## gallium(III) arsenide, defect pair of a gallium antisite on the arsenic site and a gallium antisite on the arsenic site, charge 0, spin 1, about Cs symmetry, nucleus: As with 4 Ga at 2.45 to 2.47 Å, 3.91 Å from the atom with the most spin
PBEsol on HSE06 geometries results
remark: the ground state is unsure; not a gapped ground state in this method
⁷⁵As nuclear quadrupole coupling constant: 17.1 MHz
Voronoi spin population of the atom: 0.108 electrons

## monoclinic Hf0.5Zr0.5O2, space group P21/c, with Ce substituted on 12.5% of the cation sublattice, εxx = εyy = +2% referred to the polar phase's (001) plane, this phase's own lowest-energy orientation, one SQS realization, Hf14Zr14Ce4O64
PBEsol results
remark: not checked against measurements
total energy difference with respect to the Pca2_1 ferroelectric film: -61.7 meV per formula unit